Task: estimate the a collision-limit estimate on ωB97M(2)//PBE0-D3(BJ) with Lindemann falloff result for the gas-phase reaction cyclo[CH(SiH3)CHCHCHCH] → cyclo[C(SiH3)CHCHCHCH] + H (remark: not checked against measurements).
Answer: log10(k_max / s⁻¹) at 300 °C in 100 Pa N2, with k_max an upper bound on the rate constant -14.8

Task: estimate the a collision-limit estimate on ωB97M(2)//PBE0-D3(BJ) with Lindemann falloff result for the gas-phase reaction AlH2Cl → AlH2 + Cl (remark: not checked against measurements).
Answer: log10(k_max / s⁻¹) at 300 °C in 100 Pa N2, with k_max an upper bound on the rate constant -32.8

Q: What does transition-state theory on PBE0-D3(BJ) with Lindemann falloff give for the gas-phase reaction AlH2(CH3CH(CH3)O) → AlH3 + CH3C(CH3)O (remark: the same calculation in ωB97M-V missed its lab check on main-group rates; the saddle lies below the separated products)?
A: The log10(k_max / s⁻¹) at 300 °C in 100 Pa N2, with k_max an upper bound on the rate constant is 0.7.

Q: What does a collision-limit estimate on r²SCAN-D4//PBE0-D3(BJ) with Lindemann falloff give for the gas-phase reaction BH2Br → BH2 + Br (remark: not checked against measurements)?
A: The log10(k_max / s⁻¹) at 300 °C in 100 Pa N2, with k_max an upper bound on the rate constant is -27.8.

Task: estimate the a collision-limit estimate on CCSD(T)//PBE0-D3(BJ) with Lindemann falloff result for the gas-phase reaction Ir(CH2CHCHCH2)Cp → Ir(CH2CHCHCH2) + Cp (remark: not checked against measurements).
Answer: log10(k_max / s⁻¹) at 300 °C in 100 Pa N2, with k_max an upper bound on the rate constant -27.2

Task: estimate the a collision-limit estimate on ωB97M-V//PBE0-D3(BJ) with Lindemann falloff result for the gas-phase reaction Al(C2H5)2Cl → Al(C2H5)Cl + C2H5 (remark: not checked against measurements).
Answer: log10(k_max / s⁻¹) at 300 °C in 100 Pa N2, with k_max an upper bound on the rate constant -9.7

Q: What does a collision-limit estimate on PBE0-D3(BJ) with Lindemann falloff give for the gas-phase reaction iPr-dad → CH3CH(CH3)NCHCHNCHCH3 + CH3 (iPr-dad: 1,4-diisopropyl-1,4-diazabutadiene) (remark: not checked against measurements)?
A: The log10(k_max / s⁻¹) at 300 °C in 100 Pa N2, with k_max an upper bound on the rate constant is -5.3.

Q: What does a collision-limit estimate on PBE0-D3(BJ) with Lindemann falloff give for the gas-phase reaction MoO2I2 → MoOI2 + O (remark: not checked against measurements)?
A: The log10(k_max / s⁻¹) at 300 °C in 100 Pa N2, with k_max an upper bound on the rate constant is -34.0.

Task: estimate the a collision-limit estimate on r²SCAN-D4//PBE0-D3(BJ) with Lindemann falloff result for the gas-phase reaction WOF → WF + O (remark: not checked against measurements).
Answer: log10(k_max / s⁻¹) at 300 °C in 100 Pa N2, with k_max an upper bound on the rate constant -57.9

Q: What does a collision-limit estimate on ωB97M(2)//PBE0-D3(BJ) with Lindemann falloff give for the gas-phase reaction CH2CHCHCHCCH → CH2CCHCHCCH + H (remark: not checked against measurements)?
A: The log10(k_max / s⁻¹) at 300 °C in 100 Pa N2, with k_max an upper bound on the rate constant is -19.8.

Task: estimate the transition-state theory on r²SCAN-D4//PBE0-D3(BJ) with Lindemann falloff result for the gas-phase reaction AlH2Cp → AlH + CpH (remark: the same calculation in ωB97M-V missed its lab check on main-group rates; the saddle lies below the separated products; a bond opens before this saddle, over an unknown barrier).
Answer: log10(k_max / s⁻¹) at 300 °C in 100 Pa N2, with k_max an upper bound on the rate constant -5.4

Q: What does a collision-limit estimate on PBE0-D3(BJ) with Lindemann falloff give for the gas-phase reaction Ru(CH2CHCHCH2)(CO)3 → Ru(CO)3 + CH2CHCHCH2 (remark: not checked against measurements)?
A: The log10(k_max / s⁻¹) at 300 °C in 100 Pa N2, with k_max an upper bound on the rate constant is -4.2.

Q: What does a collision-limit estimate on ωB97M(2)//PBE0-D3(BJ) with Lindemann falloff give for the gas-phase reaction CH3CH2CCH → CH2CCH + CH3 (remark: not checked against measurements)?
A: The log10(k_max / s⁻¹) at 300 °C in 100 Pa N2, with k_max an upper bound on the rate constant is -12.3.

Q: What does a collision-limit estimate on ωB97M-V//PBE0-D3(BJ) with Lindemann falloff give for the gas-phase reaction WO2F → WO2 + F (remark: not checked against measurements; spin-contaminated)?
A: The log10(k_max / s⁻¹) at 300 °C in 100 Pa N2, with k_max an upper bound on the rate constant is -40.9.

Q: What does transition-state theory on r²SCAN-D4//PBE0-D3(BJ) with Lindemann falloff give for the gas-phase reaction BH2N(C(CH3)(NCH(CH3)2))(CH(CH3)2) → CH3CH(CH3)NC(CH3)NC(CH3)CH3 + BH3 (remark: the same calculation in ωB97M-V missed its lab check on main-group rates; the saddle lies below the separated products)?
A: The log10(k_max / s⁻¹) at 300 °C in 100 Pa N2, with k_max an upper bound on the rate constant is -3.6.

Task: estimate the a collision-limit estimate on ωB97M-V//PBE0-D3(BJ) with Lindemann falloff result for the gas-phase reaction Hf(N(CH3)2)3Cp → Hf(N(CH3)2)3 + Cp (remark: not checked against measurements).
Answer: log10(k_max / s⁻¹) at 300 °C in 100 Pa N2, with k_max an upper bound on the rate constant -18.4